formula & symmetry & case & method & remark & result \\
\hline
β-silicon nitride & - & carbon–oxygen complex (C_Si–Oᵢ), charge -1, spin 1/2, about C1 symmetry, nucleus: N with 3 Si at 1.72 to 1.76 Å, 2.92 Å from the atom with the most spin & DD-PBE0 on HSE06 geometries & this charge is never the stable one & isotropic ¹⁴N hyperfine coupling a 3.14 MHz; axial ¹⁴N hyperfine coupling b (A∥ = a + 2b) 2.84 MHz; quadrupole coupling eQVzz/h of ¹⁴N -1.86 MHz; net spin on the atom (in its Voronoi cell) 0.047 electrons \\
sinoite (disilicon dinitride oxide) & - & oxygen–vacancy complex (O_N–V_N), charge -1, spin 1/2, about C1 symmetry, nucleus: N with 3 Si at 1.69 to 1.88 Å, 1.88 Å from the atom with the most spin & HSE06 hybrid DFT & - & isotropic ¹⁴N hyperfine coupling a 62.5 MHz; axial ¹⁴N hyperfine coupling b (A∥ = a + 2b) 2.62 MHz; quadrupole coupling eQVzz/h of ¹⁴N -2.08 MHz; field-gradient asymmetry η 0.45; net spin on the atom (in its Voronoi cell) 0.075 electrons; net s spin on the atom (in its PAW sphere) 0.020 electrons \\
c-indium(III) oxide & - & nitrogen–silicon complex (N_O–Si_In), charge +3, spin 1/2, on the In site with 6 O at a mean 2.19 Å, about C1 symmetry, nucleus: N with 1 O at 1.36 Å and 1 Si at 1.79 Å, part of the defect and with the most spin & HSE06 hybrid DFT & - & isotropic ¹⁴N hyperfine coupling a 32.6 MHz; axial ¹⁴N hyperfine coupling b (A∥ = a + 2b) 37.3 MHz; quadrupole coupling eQVzz/h of ¹⁴N -5.18 MHz; field-gradient asymmetry η 0.72; net spin on the atom (in its Voronoi cell) 0.720 electrons; net s spin on the atom (in its PAW sphere) 0.020 electrons \\
monoclinic hafnia & #14 & hydrogen–nitrogen complex (Hᵢ–Nᵢ), charge -1, spin 1/2, about C1 symmetry, nucleus: N with 1 H at 1.01 Å and 3 Hf at 2.21 to 2.32 Å, part of the defect and with the most spin & HSE06 hybrid DFT & this charge is never the stable one & isotropic ¹⁴N hyperfine coupling a 27.1 MHz; axial ¹⁴N hyperfine coupling b (A∥ = a + 2b) 30.3 MHz; net spin on the atom (in its Voronoi cell) 0.554 electrons; net s spin on the atom (in its PAW sphere) 0.017 electrons; net p spin on the atom (in its PAW sphere) 0.405 electrons \\
wurtzite AlN & P63mc & N on Al's site, charge -3, spin 1/2, about C1 symmetry, nucleus: N with 1 N at 1.34 Å and 2 Al at 1.79 to 1.97 Å, part of the defect and with the most spin & HSE06 hybrid DFT & - & isotropic ¹⁴N hyperfine coupling a 22.6 MHz; axial ¹⁴N hyperfine coupling b (A∥ = a + 2b) 23.6 MHz; quadrupole coupling eQVzz/h of ¹⁴N -4.46 MHz; field-gradient asymmetry η 0.43; net spin on the atom (in its Voronoi cell) 0.443 electrons; net s spin on the atom (in its PAW sphere) 0.013 electrons \\
bixbyite yttria & - & substitutional nitrogen impurity at the oxygen site, charge +3, spin 1, about C1 symmetry, nucleus: N with 1 O at 1.26 Å and 3 Y at 2.45 to 2.72 Å, part of the defect and with the most spin & DD-PBE0 on HSE06 geometries & this charge is never the stable one & isotropic ¹⁴N hyperfine coupling a 21.2 MHz; axial ¹⁴N hyperfine coupling b (A∥ = a + 2b) -18.4 MHz; quadrupole coupling eQVzz/h of ¹⁴N 1.96 MHz; net spin on the atom (in its Voronoi cell) 1.312 electrons \\
wurtzite gallium(III) nitride & #186 & substitutional nickel impurity at the gallium site, charge 0, spin 3/2, about C3v symmetry, nucleus: N with 4 Ga at 1.95 to 1.96 Å, 4.9 Å from the atom with the most spin, mean of 6 alike & PBEsol on HSE06 geometries & - & isotropic ¹⁴N hyperfine coupling a 0.81 MHz; axial ¹⁴N hyperfine coupling b (A∥ = a + 2b) 0.31 MHz; quadrupole coupling eQVzz/h of ¹⁴N -0.07 MHz; net spin on the atom (in its Voronoi cell) 0.016 electrons \\
monoclinic gallium(III) oxide & - & interstitial nitrogen, charge +1, spin 1, about Cs symmetry, nucleus: N with 1 O at 1.22 Å and 2 Ga at 2.04 to 2.05 Å, part of the defect and with the most spin & DD-PBE0 on HSE06 geometries & - & isotropic ¹⁴N hyperfine coupling a 16.4 MHz; axial ¹⁴N hyperfine coupling b (A∥ = a + 2b) -15.7 MHz; quadrupole coupling eQVzz/h of ¹⁴N 1.68 MHz; net spin on the atom (in its Voronoi cell) 1.076 electrons \\
4H-silicon carbide & - & nitrogen–oxygen complex (N_C–O_C), 4H polytype, charge 0, spin 1/2, on the hexagonal site of C and the quasi-cubic site of C, about Cs symmetry, nucleus: N with 3 Si at 1.78 to 1.79 Å, part of the defect, 2.73 Å from the atom with the most spin & PBEsol on HSE06 geometries & this charge is never the stable one & isotropic ¹⁴N hyperfine coupling a 31.3 MHz; axial ¹⁴N hyperfine coupling b (A∥ = a + 2b) 2.46 MHz; quadrupole coupling eQVzz/h of ¹⁴N -1.80 MHz; net spin on the atom (in its Voronoi cell) 0.072 electrons \\
cassiterite (stannic oxide) & - & substitutional nitrogen impurity at the oxygen site, charge +1, spin 1, about Cs symmetry, nucleus: N with 3 Sn at 2.14 to 2.43 Å, part of the defect and with the most spin & HSE06 hybrid DFT & this charge is never the stable one & isotropic ¹⁴N hyperfine coupling a 17.8 MHz; axial ¹⁴N hyperfine coupling b (A∥ = a + 2b) -19.9 MHz; quadrupole coupling eQVzz/h of ¹⁴N -5.18 MHz; field-gradient asymmetry η 0.23; net spin on the atom (in its Voronoi cell) 1.670 electrons; net s spin on the atom (in its PAW sphere) 0.034 electrons \\
c-silicon & - & interstitial nitrogen, charge 0, spin 1/2, about Cs symmetry, nucleus: N with 3 Si at 1.73 to 1.78 Å, part of the defect, 1.73 Å from the atom with the most spin & DD-PBE0 on HSE06 geometries & rough, as it's sensitive to the k-mesh & isotropic ¹⁴N hyperfine coupling a 4.67 MHz; axial ¹⁴N hyperfine coupling b (A∥ = a + 2b) 0.91 MHz \\
cubic gallium(III) arsenide & - & nitrogen–vacancy complex (N_As–V_Ga), charge -2, spin 1/2, about C1 symmetry, nucleus: N with 3 Ga at 1.92 Å, part of the defect, 4.27 Å from the atom with the most spin & HSE06 hybrid DFT & - & isotropic ¹⁴N hyperfine coupling a -0.02 MHz; axial ¹⁴N hyperfine coupling b (A∥ = a + 2b) 0.13 MHz; quadrupole coupling eQVzz/h of ¹⁴N -3.64 MHz; field-gradient asymmetry η 0.04; net spin on the atom (in its Voronoi cell) 0.003 electrons; net p spin on the atom (in its PAW sphere) 0.002 electrons \\
cubic boron nitride & - & substitutional carbon impurity at the boron site, charge 0, spin 1/2, about C3v symmetry, nucleus: N with 1 C at 1.46 Å and 3 B at 1.56 to 1.60 Å, 1.46 Å from the atom with the most spin, mean of 3 alike & PBEsol on HSE06 geometries & this charge is never the stable one & isotropic ¹⁴N hyperfine coupling a -1.51 MHz; axial ¹⁴N hyperfine coupling b (A∥ = a + 2b) 0.75 MHz; quadrupole coupling eQVzz/h of ¹⁴N 2.26 MHz; net spin on the atom (in its Voronoi cell) 0.011 electrons \\
wurtzite ZnO & P63mc & Cu on Zn's site next to N on O's site, charge 0, spin 1, about C1 symmetry, nucleus: N with 1 Cu at 1.82 Å and 3 Zn at 1.96 to 2.06 Å, part of the defect, 1.82 Å from the atom with the most spin & HSE06 hybrid DFT & - & isotropic ¹⁴N hyperfine coupling a 19.7 MHz; axial ¹⁴N hyperfine coupling b (A∥ = a + 2b) 10.6 MHz; quadrupole coupling eQVzz/h of ¹⁴N 4.02 MHz; field-gradient asymmetry η 0.61; net spin on the atom (in its Voronoi cell) 0.778 electrons; net s spin on the atom (in its PAW sphere) 0.023 electrons \\
monoclinic zirconium dioxide & - & interstitial nitrogen, charge 0, spin 1/2, about C1 symmetry, nucleus: N with 1 O at 1.38 Å and 3 Zr at 2.20 to 2.74 Å, part of the defect and with the most spin & r²SCAN on HSE06 geometries & this charge is never the stable one; in a test radical the isotropic part was over 25% off the all-electron value & isotropic ¹⁴N hyperfine coupling a 44.9 MHz; axial ¹⁴N hyperfine coupling b (A∥ = a + 2b) 37.2 MHz \\
α-quartz SiO2 & P3221 & N on O's site next to interstitial Cu, charge +1, spin 1/2, about C1 symmetry, nucleus: N with 2 Si at 1.68 Å and 1 Cu at 1.82 Å, part of the defect, 1.82 Å from the atom with the most spin & HSE06 hybrid DFT & - & isotropic ¹⁴N hyperfine coupling a 6.91 MHz; axial ¹⁴N hyperfine coupling b (A∥ = a + 2b) 10.7 MHz; quadrupole coupling eQVzz/h of ¹⁴N -1.78 MHz; field-gradient asymmetry η 0.72; net spin on the atom (in its Voronoi cell) 0.207 electrons; net s spin on the atom (in its PAW sphere) 0.005 electrons \\